Computed values

## wurtzite AlN, Be–Zr complex (Be_Al–Zr_Al), ground-state configuration in each charge state
r²SCAN results
remark: not checked against measurements
relaxation volume for q = -1, E_F at the VBM: 5.5 Å^3
relaxation volume for q = -1, E_F at the CBM: -1.3 Å^3
rate of change of the formation energy with equibiaxial tensile strain in (001), charge -1, Fermi level at the top of the valence band: -301 meV/%
minimum ∂E_form/∂ε over orientations, uniaxial tension along [100] with lateral relaxation, charge state -1, Fermi level at E_v: -121 meV/%
maximum strain derivative of the defect formation energy over orientations, uniaxial tension along [100], charge state -1, Fermi level at the VBM: -81 meV/%

## reaction Al(Me-amd)(C2H5)2* → Al(C2H5)2* + Me-amd* on Al-terminated NiAl(100), Me-amd: N,N'-dimethylacetamidinate
optB88-vdW//rev-vdW-DF2 results
remark: this method puts whole depositions too far uphill; a bond is so stretched that an adsorbate may be little more than its pieces
reaction energy at infinite separation of the adsorbed species: 0.09 eV

## bilayer of ZrSSe (S-Zr-Se from the bottom) on ZrSe2 in AbC BaC stacking, site order bottom to top, uppercase = anion, coherently strained layers
HSE06-D3(BJ) on r2SCAN+rVV10 geometries results
remark: not checked against measurements
change in electrostatic potential from the bottom vacuum to the top vacuum: -92.8 mV

## monolayer H-terminated Ge(111) (one H per top Ge atom) after uptake of a further 4.8 H atoms per nm², removal of one surface atom as GeH3(g), 1.25 nm² surface cell
HSE06//r2SCAN+rVV10 results
remark: not checked against measurements; a rebuilt layer, which a real surface needn't reach; an upper bound
ΔE_removal at the most favorable site found, with any ligands drawn from the surface: 3.04 eV

## aqueous-phase reaction of OH⁻ with Si(SiH3)F2-SiH3 (Si cluster model) that breaks the Si-Si bond, 1 more explicit water molecule(s), etchant 1 M, non-lowest associative channel
ωB97M-V/C-PCM//B3LYP-D4 results
remark: this method missed its lab check; rough, as a constrained structure stands in for a saddle; with so few waters the barrier may be far off
free energy of activation ΔG_act (25 °C, max. rise from reactants or any prior minimum): 36.7 kJ/mol

## Cl stripping from SiCl2OC(CH3)(CHC(CH3)(O))* to SiClOC(CH3)(CHC(CH3)(O))* + Cl* on ScSi(010) with Sc/Si termination (axes c < a < b)
RPBE//rev-vdW-DF2 results
remark: not checked against measurements
reaction energy at infinite separation of the adsorbed species: -1.14 eV

## O-site C with added H close to the a-Al2O3/a-InGaZn4O7 interface, in the amorphous InGaZn4O7, 6.6 Å away from interface 1
HSE results
remark: one site in one model; a nearby site is lower; a lower state of another sort isn't counted; includes a wider rearrangement of the stack; an unsure charge correction; the passivant doesn't stay bonded at the defect; its depth differs with its charge; not checked against measurements
detachment energy of hydrogen as a free atom when the Fermi level lies at the valence band edge of amorphous InGaZn4O7: 4.96 eV
binding energy of H relative to a free H atom (positive if bound), Fermi level at midgap of amorphous InGaZn4O7: 3.72 eV

## amorphous In-Ga-Zn oxide (In:Ga:Zn = 5:1:3), O atom (bonded to 2 In, 1 Ga and 1 Zn; to 3 In and 1 Zn without the defect; 1.91 Å from the defect) at an O vacancy (charge +2; the missing O was bonded to 1 In, 1 Ga and 1 Zn; nearest metals Ga at 1.8 Å, Zn at 2.1 Å, In at 2.4 Å, Zn at 3.3 Å and In at 3.4 Å)
r²SCAN results
remark: such values missed their lab check; a learned potential made the glass
oxygen-17 quadrupolar coupling C_Q: 2.37 MHz
quadrupolar asymmetry: 0.88

## α-phase Al2O3(0001) surface after hydroxylation, with an areal density of bridging OH of 15.3 nm⁻², reaction O-H* + (O)2HfCl2* → (O)3HfCl* + HCl (later ligand exchange; following O-H* + HfCl4 → O-HfCl3* + HCl and then O-H* + O-HfCl3* → (O)2HfCl2* + HCl; the grafted Hf is bonded to two O and one OH of the surface), 1.37 nm² surface cell
r2SCAN+rVV10 results
remark: this method missed its lab check on barriers; a lower path may exist; may be largely strain; the path ends above the lowest product, and the step's own rise may be far lower; the saddle may be that of another motion
overall reaction barrier, maximum energy rise from any state to a subsequent state, including product desorption: 2.42 eV

## amorphous In-Ga-Zn oxide (In:Ga:Zn = 1:3:6), O atom (neighbours Ga at 1.96 Å (which has 4 O), Ga at 1.98 Å (4 O), Zn at 1.98 Å (4 O), Zn at 2.24 Å (4 O); 2.81 Å from the defect) at an O vacancy (charge +2; the missing O was bonded to 2 Ga and 2 Zn; nearest metals Zn at 2.1 Å, Ga at 2.5 Å, Zn at 2.5 Å, Ga at 3.3 Å and Ga at 3.3 Å)
r2SCAN with half a core hole results
remark: such values missed their lab check; a learned potential made the glass; includes a lasting rearrangement of the glass
O K-edge NEXAFS onset shift referenced to the same atom without the defect: 0.06 eV
O K-edge absorption centroid shift relative to the same atom without the defect: -0.28 eV

## SiHCl3* → SiHCl2* + Cl* on a NiSi(111) slab (Ni/Si-terminated) with a preadsorbed Cp coverage of 1.9 nm⁻², surface cell area 1.54 nm²
optB88-vdW//rev-vdW-DF2 results
remark: the same calculation in rev-vdW-DF2 missed its lab check on clean surfaces' barriers; the surface itself rearranges; the layer rearranges into a higher form than its reference, and a lower one may exist; a lower path, on which other bonds change too, may exist; the saddle is mainly another motion than the bond's breaking
E_a from the adsorbed reactant: 1.09 eV
reverse activation barrier from the separately adsorbed products: 2.62 eV
transition-state level on the energy profile, with the gas-phase reactant as zero: 0.42 eV

## single Na atom adsorbed on clean MgO(100)
transition-state theory on PBEsol with r2SCAN+rVV10's prefactor results
remark: the same calculation in r2SCAN+rVV10 missed its lab check on barriers
per-path rate constant for hopping in the lowest-barrier direction at 25 °C: 2.4e+10 s⁻¹
per-path rate constant for hopping in the lowest-barrier direction at 100 °C: 7.1e+10 s⁻¹
per-path rate constant for hopping in the lowest-barrier direction at 250 °C: 2.4e+11 s⁻¹

## the gas-phase ion-pair formation e⁻ + BMe2(Me-amd) → BMe2⁺ + Me-amd⁻ + e⁻, Me-amd: N,N'-dimethylacetamidinato
PBE0-D3(BJ)//ωB97X-D3(BJ) results
remark: not checked against measurements
0 K thermochemical limit for the reaction: 9.53 eV

## cubic Y2O3, Ti substituting for Y, charge 0, spin 1/2, on the Y site with 6 O at a mean 2.28 Å, about S6 symmetry, nucleus: O with 1 Ti at 2.15 Å and 3 Y at 2.28 to 2.32 Å, 2.15 Å from the atom with the most spin, mean of 6 alike
HSE results
oxygen-17 hyperfine interaction tensor eigenvalue closest to zero: -2.17 MHz
¹⁷O principal hyperfine coupling constant (middle by magnitude): 3.62 MHz
¹⁷O principal hyperfine coupling constant (largest in magnitude): 3.72 MHz
core correction A_1c to the ¹⁷O Fermi-contact hyperfine coupling: 0.18 MHz

## amorphous In-Ga-Zn-O (In:Ga:Zn = 4:2:3), O atom (bonded to 1 In, 1 Ga and 2 Zn; 3.51 Å from the defect) at an O vacancy (charge 0; the missing O was bonded to 2 In and 2 Zn; nearest metals Zn at 1.8 Å, In at 1.9 Å, Zn at 2.1 Å, In at 2.4 Å and Ga at 3.4 Å)
r²SCAN results
remark: not checked against measurements; a learned potential made the glass; with the core hole its sign may differ
initial-state chemical shift of the O 1s binding energy from its mean in the defect-free film: -0.01 eV
defect-induced initial-state shift in the O 1s binding energy of the same atom: 0.01 eV

## a-Ga-Zn-O (cation ratio Ga:Zn = 1:2), Ga atom (bonded to 4 O; 3.68 Å from the defect) at an O vacancy (charge +2; the missing O was bonded to 1 Ga and 3 Zn; nearest metals Zn at 2.3 Å, Zn at 2.8 Å, Zn at 3.3 Å, Zn at 3.3 Å and Zn at 3.6 Å)
r²SCAN results
remark: not checked against measurements; a learned potential made the glass; includes a lasting rearrangement of the glass; without the cell's charged background, about 0.2 eV higher per unit of positive charge; with the core hole its sign may differ
initial-state chemical shift of the Ga 1s binding energy from its mean in the defect-free film: 0.30 eV
defect-induced initial-state shift in the Ga 1s binding energy of the same atom: 0.02 eV

## the aqueous conversion of [Zr(H3SiO4)(OH)2(H2O)3]⁺ (distorted octahedral, singlet, ligand bound by 1 O, protonated at O ×3) to [Zr(H3SiO4)(OH)2(H2O)4]⁺ (pentagonal bipyramidal, singlet, ligand bound by 1 O, protonated at O ×3), balanced by liquid water; ligand, in any protonation state: silicate
LC-ωPBE-D3(BJ)/SMD//B3LYP-D4 with no outer waters results
remark: not checked against measurements
standard Gibbs energy change at 25 °C: 42.5 kJ/mol

## bare SnO2(110) in the rutile structure, ordered monolayer of the phosphonic acid C11H23O3P (R-PO(OH)2 → RPO3H* + H*, R = undec-10-enyl, H* on a surface anion), 4.66 × 10¹⁴ molecules/cm², 2 per cell
BEEF-vdW on rev-vdW-DF2 geometries results
remark: not checked against measurements; sensitive to the slab's thickness; not every molecule is bonded to the surface; protons moved, so the layer isn't quite the equation's product
reaction energy per molecule relative to the uncoated surface and gas-phase molecules (negative = favorable): -2.58 eV

## 2×2 adatom structure of clean Si(111), reaction P(SiH3)3(g) → P(SiH3)2* + SiH3* (dissociative adsorption; P(SiH3)2 goes to the Si adatom and SiH3 to the Si rest atom) at an adatom and the nearest rest atom (bare Si and bare Si), 1.54 nm² surface cell
r2SCAN+rVV10 results
product-state bond length of the newly formed P–Si bond: 2.25 Å
formed Si-Si bond length in the final state (FS): 2.35 Å

## β-Ga2O3 (C2/m, No. 12), Ca–vacancy complex (Ca_Ga–V_O), charge +2, spin 1/2, on the Ga site with 4 O at a mean 1.84 Å and the O site with 3 Ga at a mean 1.91 Å, about C1 symmetry, nucleus: Ga with 4 O at 1.83 to 1.86 Å, 3.36 Å from the atom with the most spin
PBEsol on HSE06 geometries results
nuclear quadrupole coupling constant (NQCC) of gallium-69: 15.9 MHz
net unpaired spin inside the atomic Voronoi polyhedron: -0.001 electrons

## clean m-HfO2(001), F atom (in C4F4; bonded to C; F-C 1.30 Å) of reacted hexafluorobutadiene (split into C4F4 (on Hf and O) and 2 × F (on Hf)), surface concentration Γ = 0.95 nm⁻²
r2SCAN ΔSCF on r2SCAN+rVV10 geometries results
remark: not checked against measurements; the surface is metastable, as it has a lower form; other products may be lower
F 1s BE shift from gas-phase C4F6 F bonded to C with a 1.31 Å F–C bond: -0.77 eV
initial-state part of the F 1s shift (relative to F bonded to C in gaseous C4F6, F-C 1.31 Å): 0.77 eV
final-state (screening) part of the F 1s shift (relative to F bonded to C in gaseous C4F6, F-C 1.31 Å): -1.54 eV

## Hf at the Σ5 (210)[001] symmetric tilt grain boundary in bcc Mo, one solute atom per 0.89 nm²
r²SCAN results
remark: only its sign was checked against measurements
free-surface minus interface segregation energy per solute atom (Rice-Wang, negative = embrittling), with the most stable site on either fracture surface: -0.26 eV
work of separation with solute minus that without, per area (solute at the most stable site of either fracture surface): -0.05 J m-2

## a-In-Zn-O (cation ratio In:Zn = 1:5), O atom (neighbours Zn at 1.99 Å (which has 5 O), Zn at 2.00 Å (4 O), Zn at 2.01 Å (4 O), Zn at 2.03 Å (4 O)), defect-free, melt-quenched sample 3, broadened by 1 eV, energy scale aligned to the experimental peak of ZnO
r2SCAN with half a core hole results
remark: such values missed their lab check; a learned potential made the glass
onset energy of the oxygen K-edge NEXAFS spectrum at the 0.25 Mb level: 531.89 eV
normalized first moment of the O K-edge XAS spectrum over 528–548 eV: 538.59 eV
O K-edge NEXAFS peak position (1st of 2): 536.7 eV
position of the 2nd of 2 oxygen K-edge absorption peaks: 544.5 eV

## gas-phase dissociative ionization e⁻ + Mg(iPr)2 → Mg(iPr) + iPr⁺ + 2 e⁻
ωB97M-V//ωB97X-D3(BJ) results
remark: not checked against measurements
0 K thermochemical limit for the reaction: 9.34 eV